Computed values

r2SCAN meta-GGA predicts that ordered Ba0.5Ca0.5Mg3 (space group Amm2) has a nearest neighbours (Mg–Mg) of 3.09 Å, a nearest neighbours (Ca–Mg) of 3.48 Å and a nearest neighbours (Ba–Mg) of 3.53 Å. r²SCAN+rVV10 predicts that As3La8PdTe4 (space group R-3m) has a nearest neighbours (La–Pd) of 3.03 Å, a nearest neighbours (La–As) of 3.05 Å and a nearest neighbours (La–Te) of 3.27 Å. r2SCAN meta-GGA predicts that Mo3Rh5 (space group Cmmm) has a nearest neighbours (Mo–Rh) of 2.71 Å and a nearest neighbours (Rh–Rh) of 2.71 Å. r²SCAN+rVV10 gives Na3Li3MgBr8 (space group R-3m) a nearest neighbours (Mg–Br) of 2.69 Å, a nearest neighbours (Li–Br) of 2.75 Å and a nearest neighbours (Na–Br) of 2.90 Å. r2SCAN meta-GGA predicts that F6Fr2GdK (space group P-1) has a nearest neighbours (Gd–F) of 2.22 Å, a nearest neighbours (K–F) of 2.58 Å and a nearest neighbours (Fr–F) of 3.26 Å. r2SCAN meta-GGA gives BaCuLaO4 (space group I4mm) a nearest neighbours (Cu–O) of 1.96 Å, a nearest neighbours (La–O) of 2.40 Å and a nearest neighbours (Ba–O) of 2.57 Å. r²SCAN+rVV10 gives Cl4OOs (space group I4/m) a nearest neighbours (Os–O) of 1.83 Å and a nearest neighbours (Os–Cl) of 2.29 Å. r2SCAN meta-GGA predicts that B6TiW4 (space group Cmmm) has a nearest neighbours (B–B) of 1.75 Å, a nearest neighbours (W–B) of 2.31 Å and a nearest neighbours (Ti–B) of 2.37 Å. r2SCAN meta-GGA gives Ge3La2Pd6 (space group P-62m) a nearest neighbours (Pd–Ge) of 2.50 Å and a nearest neighbours (La–Pd) of 3.05 Å. r2SCAN meta-GGA gives AlIrMgPd (space group F-43m) a nearest neighbours (Ir–Al) of 2.65 Å, a nearest neighbours (Mg–Ir) of 2.65 Å and a nearest neighbours (Mg–Pd) of 2.65 Å. r2SCAN meta-GGA predicts that Na3NdS6Tb2 (space group C2/m) has a nearest neighbours (Tb–S) of 2.77 Å, a nearest neighbours (Nd–S) of 2.83 Å and a nearest neighbours (Na–S) of 2.89 Å. r2SCAN meta-GGA gives CuRuZn4 (space group Cmmm) a nearest neighbours (Ru–Zn) of 2.49 Å and a nearest neighbours (Cu–Zn) of 2.50 Å.